## triclinic LuAl$_7$Si$_{16}$O$_{40}$(O$_2$)$_4$ in P1, No. 1
HSE06 results
computed band gap E$_g$: 5.58 eV